ωB97M-V/SMD//B3LYP-D4 with 12 explicit outer waters predicts that the [FeCl₃(OH)(H₂O)]⁻ anion in water (trigonal bipyramidal, sextet) has a total IAO charge of the explicit outer hydration shell of -0.10 e.
LAK on r²SCAN geometries predicts that an O atom (bonded to 3 In; 2.90 Å from the defect) at an O vacancy holding one H (charge -1; as H on metal; the missing O was bonded to 4 In; nearest metals In at 2.0 Å, In at 2.4 Å, Zn at 2.6 Å, In at 2.8 Å and In at 2.8 Å) in amorphous indium gallium zinc oxide with an atomic ratio of In:Ga:Zn = 10:1:1 (remark: such values missed their lab check; a learned potential made the glass; it may ionize in a larger cell; metals trap two of the electrons, and in HSE06 such forms are almost never as stable as charge +1; includes a lasting rearrangement of the glass) has an oxygen-17 quadrupolar coupling C_Q of 4.31 MHz.
ωB97M-V/C-PCM//B3LYP-D4 predicts that the cleavage of the Si–O bond by H₃PO₄ in water for the SiF₃-OSiH₃ cluster model of SiO₂ (2 extra explicit H2O, [etchant] = 1 M, associative pathway) (remark: this method missed its lab check) has a Gibbs free energy barrier at 25 °C (largest rise from the reactants or any preceding minimum) of 61.3 kJ/mol and a per-bond log10 TST rate (rate in s⁻¹) for 1 M etchant at T = 25 °C of 2.1.
HSE06 on r²SCAN+rVV10 geometries predicts that γ-InSe (R3m) with Cd on 6.25% of the In sites (1.1×10²¹ cm⁻³) (bulk layered crystal, periodic array of neutral dopants, site beside 3 Se and 1 In (in its layer's lower half, along z), at the undoped r2SCAN+rVV10 lattice, site symmetry 3m, no spin-orbit coupling) (remark: this method missed its lab check; another form is close in energy, and other methods may prefer it) has a rigid-band optical effective mass of the undoped host along the c axis at the same hole density of 0.317 m0 and an optical effective mass in the plane normal to c of the pure host with the Fermi level rigidly shifted to give the same hole density of 1.31 m0.
r²SCAN ΔSCF on HSE06 geometries predicts that a Ga atom (bonded to 3 O at 1.82 to 1.96 Å and 1 Zn at 2.40 Å; 2.0 Å from the defect's centre; 2.6 Å into the amorphous InGaZn4O7 from the interface) at an O vacancy (charge 0; 2.0 Å into the amorphous InGaZn4O7 from the interface) in a stack of amorphous HfO2 on amorphous InGaZn4O7 (remark: atoms' shifts narrowly missed their lab check; one small model of the interface; includes a wider rearrangement of the stack; atoms move off their sites) has a defect-induced shift in the Ga 2p binding energy of the same atom of -0.46 eV.
LAK on r²SCAN geometries gives an In atom (with a share of the trapped electrons; neighbours O at 2.10, 2.10 and 2.14 Å; nearest metal Zn at 2.59 Å; 3.96 Å from the defect) at interstitial H (charge -1; as a hydroxyl; nearest metals Zn at 2.6 Å, Zn at 2.6 Å, In at 2.6 Å, In at 2.8 Å and In at 2.8 Å) in amorphous indium gallium zinc oxide with an atomic ratio of In:Ga:Zn = 2:1:3 (remark: such values missed their lab check, which had only other elements; a learned potential made the glass; it may ionize in a larger cell; metals trap two of the electrons, and in HSE06 such forms are almost never as stable as charge +1; includes a lasting rearrangement of the glass) an indium-115 quadrupolar coupling C_Q of -289 MHz and a quadrupolar asymmetry parameter ηQ of 0.76.
rev-vdW-DF2 predicts that the dissociation of adsorbed CHCHCCHCH into adsorbed CHCHCCHC and H on Rh(100) has a breaking C-H bond distance at the TS of 1.59 Å, a magnitude of the TS imaginary frequency with the slab atoms held fixed of 772 cm-1, a net QTAIM charge on the adsorbate in the transition state of -0.64 e and a ZPVE correction to the forward barrier height of -0.14 eV.
r2SCAN meta-GGA gives Clᵢ in tetragonal PbTiO₃ (remark: the guest may have taken a host atom's site; this charge state isn't settled) a Q_Bader(Cl), q = +3 of -0.59 e.
LAK with a full core hole on r²SCAN geometries gives an O atom (neighbours Zn at 2.00 Å (which has 4 O), In at 2.08 Å (5 O), In at 2.23 Å (6 O), In at 2.27 Å (6 O)) in amorphous indium gallium zinc oxide with an atomic ratio of In:Ga:Zn = 3:2:1 (undefected host, quenched structure no. 7, broadening width 1 eV, energies corrected to reproduce the experimental peak in ZnO) (remark: not checked against measurements; a learned potential made the glass) an O K-edge absorption intensity at the top of peak 1 of 4 (as a cross section) of 1.33 Mb, an O K-edge absorption cross section at the 2nd of 4 peaks of 0.65 Mb, a photoabsorption cross-section σ at the 3rd of 4 O K-edge peaks of 0.60 Mb and an absolute height of the 4th of 4 oxygen K-edge XAS peaks of 0.45 Mb.
r2SCAN meta-GGA gives an O atom (bonded to 2 In and 2 Zn; 2.60 Å from the defect) at an O vacancy holding two H (charge 0; as two H on metals; the missing O was bonded to 1 In and 3 Zn; nearest metals Zn at 1.8 Å, In at 1.8 Å, Zn at 2.2 Å, Zn at 2.7 Å and In at 3.2 Å) in amorphous indium zinc oxide with an atomic In:Zn ratio of 1:2 (remark: not checked against measurements; a learned potential made the glass; with the core hole its sign may differ) an initial-state chemical shift of the O 1s binding energy from its mean in the defect-free film of -0.28 eV and an O 1s BE shift (initial state only, same atom, defective minus pristine) of -0.20 eV.
optB86b-vdW on r²SCAN geometries gives Os diffusing by the vacancy mechanism in NbN (space group P6̄m2, No. 187) (on the Nb sublattice, in a pair with one Nb vacancy) (remark: not checked against measurements; activation energies built on it missed their lab check) an in-plane migration barrier, (001) plane of 3.59 eV, an upper bound on the barrier to 3D long-range migration, Em of 4.11 eV and a highest saddle-point energy for solute jumps, relative to the most stable solute–vacancy pair of 3.35 eV.
optB88-vdW//rev-vdW-DF2 predicts that the elementary step HCOOH* → HCO* + OH* over Mo(321) in the presence of 3.6 preadsorbed N(CH₃)₂ species per nm² (A = 1.11 nm²) (remark: not checked against measurements) has a surface reaction energy ΔE, each adsorbate in its own cell of -1.64 eV.
binary-encounter-Bethe (BEB) theory on G0W0 levels//ωB97X-D3(BJ) predicts that gaseous CF3 (name: trifluoromethyl radical) (remark: this method missed its lab check) has a maximum total electron-impact ionization cross section of 5.06 Å².
transition-state theory on r²SCAN+rVV10 predicts that the reaction Ca-O + NH3 → Ca-NH2 + H-O of one molecule with one Ca-O bond in a-CaMgSi₂O₆ (at one typical 2.41 Å bond of the attacked CaO7 unit, leaving-group O attached to 1 Si and 3 Ca, its other bonds at 98°, 101° and 161° to this one) (remark: not checked against measurements; a learned potential made the glass; other bonds change too; the search is unsure in glasses with a metal; the attacked bond doesn't fully break; includes a lasting rearrangement of the glass; no tunnelling or back reaction) has a log₁₀ of the pseudo-first-order rate constant per bond in s⁻¹, in equilibrium with gas at 1 bar and 400 °C of -5.9 and a log₁₀ of the pseudo-first-order rate constant per bond in s⁻¹, in equilibrium with gas at 1 bar and 900 °C of -1.2.
ωB97M-V//r²SCAN+rVV10 predicts that the reaction Sc(CH3COO)3* + 3 H* (on O) → Sc vacancy holding 3 H + Sc(CH3COO)3(g) at a top Sc atom (originally bonded to 5 O) on bare bixbyite Sc2O3(111) (1.67 nm² cell) (remark: not checked against measurements; a state may be metastable) has a desorption energy of the etching product of 6.07 eV.
HSE06 hybrid DFT predicts that the Sb(Si)–S(Si) center in diamond cubic Si (space group Fd3̄m, No. 227) (net magnetization 0 μB (q = +1), 1 μB (q = 0)) (remark: it has rearranged away from the named sites; depends on the cell's size; such energies were too low in their lab check) has a vertical defect-to-conduction-band transition energy, initial charge 0 of 0.10 eV, an Eem for hole capture at q = 0 (vertical, if radiative) of 1.04 eV and a Franck-Condon photoionization energy for hole release from charge +1 of 1.10 eV.
r2SCAN meta-GGA predicts that the V_Pd–C complex in Pd₂Si (space group P6̄2m, No. 189) (energetically preferred site on the palladium sublattice, carbon adjacent to 2 Si and 2 Pd) has a C Bader charge of -1.59 e and a carbon atomic volume V from Bader partitioning of 12.9 Å³.
r2SCAN meta-GGA gives an In atom (bonded to 5 O; 2.91 Å from the defect) at an O vacancy holding one H (charge -1; as H on metal; the missing O was bonded to 2 In, 1 Ga and 1 Zn; nearest metals Zn at 2.0 Å, Ga at 2.1 Å, In at 2.3 Å, In at 2.5 Å and In at 3.2 Å) in amorphous In-Ga-Zn oxide (In:Ga:Zn = 3:1:1) (remark: not checked against measurements; a learned potential made the glass; it may ionize in a larger cell; metals trap two of the electrons, and in HSE06 such forms are almost never as stable as charge +1; without the cell's charged background, about 0.2 eV higher per unit of positive charge; with the core hole its sign may differ) an initial-state chemical shift of the In 1s binding energy from its mean in the defect-free film of -0.11 eV and an In 1s BE shift (initial state only, same atom, defective minus pristine) of -0.06 eV.
ωB97M-V/C-PCM//B3LYP-D4 predicts that aqueous acidic Si–N hydrolysis in a silicon nitride cluster model (ring Si(NH₂)₂NH(SiH₂NH)₃, site Si(NH₂)₂-NH, acid H₃O⁺) (3 additional H2O treated explicitly, etchant at 1 mol dm⁻³, associative route as a second alternative to the lowest found) (remark: this method missed its lab check; ωB97M-V's Si-N barriers are far below those from measured etch rates) has a Gibbs free energy barrier at 25 °C (largest rise from the reactants or any preceding minimum) of 72.1 kJ/mol.
r2SCAN meta-GGA gives an O atom (bonded to 1 In and 3 Zn; to 1 In and 2 Zn without the defect; 3.12 Å from the defect) at an O vacancy (charge 0; the missing O was bonded to 1 In and 3 Zn; nearest metals Zn at 1.7 Å, In at 1.8 Å, Zn at 2.1 Å, Zn at 2.2 Å and Zn at 3.2 Å) in amorphous indium zinc oxide with an atomic In:Zn ratio of 1:5 (remark: such values missed their lab check; a learned potential made the glass; includes a lasting rearrangement of the glass) an oxygen-17 quadrupolar coupling C_Q of 4.07 MHz and a quadrupolar asymmetry parameter ηQ of 0.53.
optB86b-vdW gives a bilayer of GaSe-type Ga2SSe (Se-Ga-Ga-S from the bottom) on GaSe-type Ga2SSe (S-Ga-Ga-Se from the bottom) sliding from AbbA BccB to AbbA CaaC stacking (sites lettered from the bottom, anions in capitals) (remark: the same calculation in r2SCAN+rVV10 missed its lab check; sensitive to the choice of valence shells) a shear soliton width (Frenkel-Kontorova model) of 4.41 nm.
TASK on r²SCAN+rVV10 geometries predicts that a (001)-oriented polar orthorhombic Hf₀.₅Zr₀.₅O₂ film (space group Pca2_1) between two short-circuited RuAl(110) electrodes (8 cation planes thick, ordered alloy, CsCl-type RuAl strained to fit the film, abrupt single-domain model, polarization counted from cubic fluorite, with 1/2 O removed and 1/2 F added for each outermost cation at its top interface, polarized away from the top interface) (remark: the same calculation in HSE06 missed its lab check) has an electron barrier height for polarization directed away from the interface of 1.83 eV, a Schottky barrier for electrons ΦBn (P toward the contact) of 2.04 eV, a depth of the valence-band maximum below the electrode Fermi level (P away from the interface) of 3.52 eV and a p-type SBH (polarization into the interface) of 3.30 eV.
ωB97X-D3(BJ) predicts that the gas-phase protonolysis WO₂Cl₂ + (CH₃)₃CNH₂ → WO₂((CH₃)₃CNH)Cl + HCl has a ΔS of reaction at 1 bar and 298 K of -25.8 J/(mol K) and a zero-point energy correction to the reaction enthalpy of -11.7 kJ/mol.
r²SCAN+rVV10 predicts that the reaction O-H* + SbCl3 → O-SbCl2* + HCl (first ligand exchange) on α-Al₂O₃(0001), hydroxylated, 15.3 bridging OH groups/nm² (surface supercell of 1.37 nm²) has a bond distance of the new Sb-O bond in the product state of 1.94 Å.